DFT results

reduced-density amorphous InGaZnO$_{4}$ (ρ = 5.24 g cm⁻³), O atom (bonded to 3 In; 3.98 Å from the defect) at interstitial H (charge +1; as a hydroxyl; nearest metals Zn at 2.6 Å, Zn at 2.6 Å, In at 2.8 Å, In at 2.9 Å and Ga at 3.2 Å) / LAK on r2SCAN geometries (remark: such values missed their lab check; a learned potential made the glass) / quadrupole coupling C_Q of ¹⁷O: 5.31 MHz